Calculated properties

DFT (PBEsol) gives Ca2LaTaO6 [R-3] (at 5 gigapascals) (remark: without LO-TO splitting) a highest optical phonon frequency at Γ of 781 cm-1.